Calculated properties

compound; case; theory; remark; result
amorphous mixed oxide of indium, gallium and zinc in the atomic proportions 4:2:3; melt-quench model no. 5, without defects; HSE06 ΔSCF on r2SCAN geometries; "such values missed their lab check; a learned potential made the glass"; "shift of the mean ΔBE (O 1s − In 3d) from its value in crystalline In2O3 0.09 eV; change in the average O 1s − Ga 2p binding energy difference relative to crystalline β-Ga2O3 -0.30 eV; shift of the mean ΔBE (O 1s − Zn 2p) from its value in crystalline ZnO -0.37 eV"
amorphous mixed oxide of indium, gallium and zinc in the atomic proportions 3:1:2; melt-quench model no. 2, without defects; HSE06 ΔSCF on r2SCAN geometries; "such values missed their lab check; a learned potential made the glass"; "shift of the mean ΔBE (O 1s − In 3d) from its value in crystalline In2O3 -0.04 eV; change in the average O 1s − Ga 2p binding energy difference relative to crystalline β-Ga2O3 -0.48 eV; shift of the mean ΔBE (O 1s − Zn 2p) from its value in crystalline ZnO -0.32 eV"
amorphous mixed oxide of indium, gallium and zinc in the atomic proportions 10:1:1; melt-quench model no. 1, without defects; HSE06 ΔSCF on r2SCAN geometries; "such values missed their lab check; a learned potential made the glass"; "shift of the mean ΔBE (O 1s − In 3d) from its value in crystalline In2O3 -0.06 eV; change in the average O 1s − Ga 2p binding energy difference relative to crystalline β-Ga2O3 -0.48 eV; shift of the mean ΔBE (O 1s − Zn 2p) from its value in crystalline ZnO -0.49 eV"
amorphous In-Zn oxide (In:Zn = 1:3); defect-free, quenched sample 2; HSE06 ΔSCF on r2SCAN geometries; "such values missed their lab check; a learned potential made the glass"; "shift of the mean ΔBE (O 1s − In 3d) from its value in crystalline In2O3 -0.01 eV; shift of the mean ΔBE (O 1s − Zn 2p) from its value in crystalline ZnO -0.42 eV"
amorphous InGaZnO4 quenched at 270 K/ps; melt-quench model no. 6, without defects; HSE06 ΔSCF on r2SCAN geometries; "such values missed their lab check; a learned potential made the glass"; "shift of the mean ΔBE (O 1s − In 3d) from its value in crystalline In2O3 0.16 eV; change in the average O 1s − Ga 2p binding energy difference relative to crystalline β-Ga2O3 -0.35 eV; shift of the mean ΔBE (O 1s − Zn 2p) from its value in crystalline ZnO -0.26 eV"
amorphous In-Ga-Zn oxide (In:Ga:Zn = 5:1:3); defect-free; LAK ΔSCF on r2SCAN geometries; "such values missed their lab check; a learned potential made the glass"; "change in the mean binding-energy difference O 1s less In 3d (relative to crystalline In2O3, highest of 4 quenched samples) 0.08 eV; 1 × standard deviation of the change in the average binding-energy difference, O 1s minus In 3d, over 4 melt-quenched models 0.06 eV; change in the mean binding-energy difference O 1s less Zn 2p (relative to crystalline ZnO, mean over 4 quenched samples) -0.49 eV; change in the mean binding-energy difference O 1s less Zn 2p (relative to crystalline ZnO, lowest of 4 quenched samples) -0.58 eV; change in the mean binding-energy difference O 1s less Zn 2p (relative to crystalline ZnO, highest of 4 quenched samples) -0.37 eV; 1 × standard deviation of the change in the average binding-energy difference, O 1s minus Zn 2p, over 4 melt-quenched models 0.09 eV"
amorphous mixed oxide of indium, gallium and zinc in the atomic proportions 2:1:3; melt-quench model no. 2, without defects; LAK ΔSCF on r2SCAN geometries; "such values missed their lab check; a learned potential made the glass"; "shift of the mean ΔBE (O 1s − In 3d) from its value in crystalline In2O3 -0.01 eV; change in the average O 1s − Ga 2p binding energy difference relative to crystalline β-Ga2O3 -0.36 eV; shift of the mean ΔBE (O 1s − Zn 2p) from its value in crystalline ZnO -0.32 eV"
amorphous-phase In2O3; melt-quench model no. 3, without defects; HSE06 ΔSCF on r2SCAN geometries; "such values missed their lab check; a learned potential made the glass"; shift of the mean ΔBE (O 1s − In 3d) from its value in crystalline In2O3 -0.09 eV
amorphous mixed oxide of indium, gallium and zinc in the atomic proportions 2:3:1; melt-quench model no. 2, without defects; LAK ΔSCF on r2SCAN geometries; "such values missed their lab check; a learned potential made the glass"; "shift of the mean ΔBE (O 1s − In 3d) from its value in crystalline In2O3 0.04 eV; change in the average O 1s − Ga 2p binding energy difference relative to crystalline β-Ga2O3 -0.19 eV; shift of the mean ΔBE (O 1s − Zn 2p) from its value in crystalline ZnO -0.47 eV"
amorphous In-Ga oxide (In:Ga = 3:1); defect-free; LAK ΔSCF on r2SCAN geometries; "such values missed their lab check; a learned potential made the glass"; "change in the mean binding-energy difference O 1s less In 3d (relative to crystalline In2O3, highest of 4 quenched samples) 0.01 eV; 1 × standard deviation of the change in the average binding-energy difference, O 1s minus In 3d, over 4 melt-quenched models 0.05 eV"
amorphous mixed oxide of indium, gallium and zinc in the atomic proportions 1:3:2; melt-quench model no. 7, without defects; r2SCAN ΔSCF; "such values missed their lab check; a learned potential made the glass"; "shift of the mean ΔBE (O 1s − In 3d) from its value in crystalline In2O3 0.24 eV; change in the average O 1s − Ga 2p binding energy difference relative to crystalline β-Ga2O3 -0.15 eV; shift of the mean ΔBE (O 1s − Zn 2p) from its value in crystalline ZnO -0.17 eV"
non-crystalline In-Zn oxide of metal composition In:Zn = 2:1; melt-quench model no. 1, without defects; LAK ΔSCF on r2SCAN geometries; "such values missed their lab check; a learned potential made the glass"; "shift of the mean ΔBE (O 1s − In 3d) from its value in crystalline In2O3 -0.17 eV; shift of the mean ΔBE (O 1s − Zn 2p) from its value in crystalline ZnO -0.58 eV"
amorphous mixed oxide of indium, gallium and zinc in the atomic proportions 3:1:1; melt-quench model no. 3, without defects; HSE06 ΔSCF on r2SCAN geometries; "such values missed their lab check; a learned potential made the glass"; "shift of the mean ΔBE (O 1s − In 3d) from its value in crystalline In2O3 0.02 eV; change in the average O 1s − Ga 2p binding energy difference relative to crystalline β-Ga2O3 -0.41 eV; shift of the mean ΔBE (O 1s − Zn 2p) from its value in crystalline ZnO -0.41 eV"
amorphous mixed oxide of indium, gallium and zinc in the atomic proportions 1:2:1; melt-quench model no. 4, without defects; LAK ΔSCF on r2SCAN geometries; "such values missed their lab check; a learned potential made the glass"; "shift of the mean ΔBE (O 1s − In 3d) from its value in crystalline In2O3 0.12 eV; change in the average O 1s − Ga 2p binding energy difference relative to crystalline β-Ga2O3 -0.22 eV; shift of the mean ΔBE (O 1s − Zn 2p) from its value in crystalline ZnO -0.18 eV"